DFT results

Sr3Zr2O7 [I4/mmm]; r2SCAN (remark: has imaginary modes); largest imaginary phonon frequency -146 cm⁻¹; high-frequency edge of the phonon DOS 845 cm⁻¹; highest zone-centre LO frequency 745 cm⁻¹
BaTa2O6 [P4/mmm]; r2SCAN (remark: has imaginary modes); largest imaginary phonon frequency -43 cm⁻¹; high-frequency edge of the phonon DOS 999 cm⁻¹; highest zone-centre LO frequency 997 cm⁻¹
MnVO4 [Cmcm]; r2SCAN+U (remark: has imaginary modes); largest imaginary phonon frequency -213 cm⁻¹; high-frequency edge of the phonon DOS 992 cm⁻¹; highest zone-centre LO frequency 991 cm⁻¹
Sr2NiZrO6 [Fm-3m]; r2SCAN+U (remark: has imaginary modes); largest imaginary phonon frequency -51 cm⁻¹; high-frequency edge of the phonon DOS 810 cm⁻¹
V [Pmma]; r2SCAN (remark: has imaginary modes); largest imaginary phonon frequency -72 cm⁻¹; high-frequency edge of the phonon DOS 333 cm⁻¹
ZnSbN [Cm]; r2SCAN+rVV10 (remark: has imaginary modes); largest imaginary phonon frequency -50 cm⁻¹; high-frequency edge of the phonon DOS 2391 cm⁻¹
BaAcAgS3 [Cmcm]; r2SCAN+rVV10 (remark: has imaginary modes); largest imaginary phonon frequency -27 cm⁻¹; high-frequency edge of the phonon DOS 272 cm⁻¹
K2NaVF6 [R-3m]; r2SCAN+U (remark: has imaginary modes); largest imaginary phonon frequency -40 cm⁻¹; high-frequency edge of the phonon DOS 600 cm⁻¹; highest zone-centre LO frequency 600 cm⁻¹
La2MgRhO6 [P-1]; r2SCAN (remark: has imaginary modes); largest imaginary phonon frequency -58 cm⁻¹
PbVOF5 [Pbcm]; r2SCAN (remark: has imaginary modes); largest imaginary phonon frequency -25 cm⁻¹; high-frequency edge of the phonon DOS 1100 cm⁻¹; highest zone-centre LO frequency 1100 cm⁻¹
Sr6AsP2N [P21/c]; r2SCAN+rVV10 (remark: has imaginary modes); largest imaginary phonon frequency -29 cm⁻¹; high-frequency edge of the phonon DOS 378 cm⁻¹; highest zone-centre LO frequency 378 cm⁻¹
TeSeO [P21/m]; r2SCAN+rVV10 (remark: has imaginary modes); largest imaginary phonon frequency -36 cm⁻¹; high-frequency edge of the phonon DOS 675 cm⁻¹; highest zone-centre LO frequency 675 cm⁻¹
Pd7Ge [Fm-3m]; r2SCAN (remark: has imaginary modes); largest imaginary phonon frequency -38 cm⁻¹; high-frequency edge of the phonon DOS 240 cm⁻¹
Pd2OCl2 [I41/amd]; r2SCAN (remark: has imaginary modes); largest imaginary phonon frequency -21 cm⁻¹; high-frequency edge of the phonon DOS 647 cm⁻¹; highest zone-centre LO frequency 647 cm⁻¹
Ca5Nb4O15 [P-3m1]; r2SCAN (remark: has imaginary modes); largest imaginary phonon frequency -206 cm⁻¹; high-frequency edge of the phonon DOS 913 cm⁻¹
SrCo(CO3)2 [P-1]; r2SCAN+U (remark: has imaginary modes); largest imaginary phonon frequency -19 cm⁻¹; high-frequency edge of the phonon DOS 1552 cm⁻¹; highest zone-centre LO frequency 1552 cm⁻¹